Hf3Ta3NbC7 (P1) / r²SCAN / unit cell dimension a: 3.209 angstrom / b-axis length: 5.552 angstrom / c-axis length: 9.612 angstrom
Ir2I5Br (Cm) / HSE (remark: doubtful) / CBM effective mass: 0.80 m_0
Co2PdNi (I-4m2) / GGA-PBEsol / longitudinal sound velocity v_l (polycrystalline): 5.909 km s⁻¹ / transverse acoustic velocity v_T in polycrystalline form: 3.124 km s⁻¹ / elastic Debye temperature θ_D: 459.4 K
ZrMoO4(100) surface (Cmmm), slab thickness = 6.7 Å / r²SCAN / surface formation energy: 1.0 J/m2
Ba2PdZn4Ge3 (C222), Al-on-Zn substitution (site 3 of 3), substituted fraction x = 1/12 / r²SCAN (remark: doubtful) / substitution energy: -0.2 eV
SnPt3S4Se4 (P-3m1), P-on-S substitution (site 1 of 2), substituted fraction x = 1/16 / PET-MAD-S 1.6 (machine-learned potential) (remark: doubtful: it includes the strain energy of another functional's geometry) / substitution energy: 0.6 eV
V5Co (Cmmm) / PET-OMat-S (machine-learned potential) / bulk modulus B: 189 GPa
MnFe3Co3Pt (P4mm), neutral Fe antisite on the Pt site, 32-atom supercell, elemental reference states / GGA-PBEsol (remark: not the ground state) / E_f: 1.1 eV
Zr2Rh2Ag (P4/mbm) / r²SCAN / unit cell dimension a: 7.532 angstrom / c-axis length: 3.198 angstrom / density ρ: 9.081 g cm⁻³ / average nearest-neighbor distance: 2.724 angstrom / shortest interatomic distance: 2.673 angstrom
Bi2Te3, Cl-on-Te substitution (site 2 of 3) in a sheet, substituted fraction x = 1/18 / HSE / calculated maximum gap around the Fermi energy: 1.415 eV / calculated HOMO-LUMO gap: 0.000 eV
La2Ag3InAl4 (P-4m2), neutral Ag vacancy (5-fold site), 30-atom supercell, elemental reference states / HSE (remark: doubtful: it includes the strain energy of another functional's geometry) / E_f: 0.7 eV
RuRhNiAl3 (P4mm) / PET-OMat-S (machine-learned potential) / single-crystal elastic constant C44: 105.8 GPa / isotropic Poisson ratio (VRH): 0.261
Au5Cu3 (P4/mmm), Ag-on-Cu substitution (site 1 of 2), 16.7% Ag doping / r²SCAN+SOC / electronic density of states near the Fermi level (within about 0.4 eV): 0.284 states/eV per atom
Sr2ZnPAs (Cmc21), (110) surface, 12.2 Å film / HSE / ionization potential: 3.0 eV
AgSn5(010) surface (Cmmm), slab thickness = 22.0 Å / MS-B86bl (remark: doubtful: it includes the strain energy of another functional's geometry) / surface formation energy: 0.4 J/m2
dittmarite-type KH2CoPO5, neutral P antisite on the Co site, simulation box of 40 atoms / HSE (remark: doubtful) / calculated maximum gap around the Fermi energy: 1.299 eV
Co4Pt(110) surface (I4/m), slab thickness = 4.0 Å / HSE / calculated VBM–CBM gap: 0.0 eV
Ba5Ca(10-10) surface (P-62m), slab thickness = 12.8 Å / GGA-PBEsol (remark: doubtful: the cells may differ in a second way, such as a distortion that only some of them made, so their differences needn't come from the stated change) / surface formation energy: 0.4 J/m2
La2H5 (I41/amd), neutral O interstitial, 28-atom simulation cell, H-rich chemical potentials / HSE (remark: doubtful: it includes the strain energy of another functional's geometry) / E_f: -5.0 eV
ScPdNi2 (P4/mmm) / EV93 (remark: doubtful: the average over energy may be far from the value at the Fermi level itself, and can even change the other way) / spin polarization around the Fermi energy: -32.83 %
WIrCo2(110) surface (Cmcm), slab thickness = 9.1 Å / PBEsol+DMFT / calculated VBM–CBM gap: 0.0 eV
Ru2Ir2Co (R3m) / HSE (remark: doubtful: it includes the strain energy of another functional's geometry) / formation energy: 0.0 eV atom⁻¹
SrCaZnP2(100) surface (Cmc21), slab thickness = 8.2 Å / HSE / ionization potential: 4.0 eV
Sc2Te3 (Immm) / HSE (remark: doubtful) / calculated maximum gap around the Fermi energy: 0.456 eV / calculated HOMO-LUMO gap: 0.456 eV